First-principles data

formula & symmetry & theory & N(E) within ~0.4 eV of E$_F$ [states/eV per atom] \\
\hline
Ag$_3$Al$_2$SnSr$_6$ & C2, No. 5 & optB88-vdW & 0.785 \\
GeLa$_2$SnZn$_2$ & Amm2, No. 38 & optB88-vdW & 0.637 \\